[DFT-PBEsol] intermetallic Ag₂CuSn [Pmm2, #25], uniaxial strain ε = +1% along [001]: DOS within ~0.2 eV of E_F = 0.273 states/eV per atom, ΔE vs. the undeformed cell = 0.363 meV/atom, stress along the uniaxial loading direction (positive for tension) = 0.605 GPa
[DFT-PBE] intermetallic Sc₂GaBi₃ [P6̄m2, #187], (112̄0) in-plane biaxial strain of -1.5%: DOS within ~0.2 eV of E_F = 0.611 states/eV per atom, ΔE vs. the undeformed cell = 1.292 meV/atom, average in-plane stress (σ_xx + σ_yy)/2 (tensile > 0) = -0.530 GPa